First-principles data

At the rev-vdW-DF2 level, Bi on the Se site (BiSe) (site 4 of 6) in trigonal MoSe3TeW (space group No. 156) (1-in-18 replacement) (remark: doubtful: it includes the strain energy of another functional's geometry) shows a ΔE_sub of 2.52 eV.